First-principles data

When interstitial Ga in Co3Pt5 (Cmmm) is calculated with r2SCAN, the change of the cell's net moment with one Ga atom added is -0.36 μB.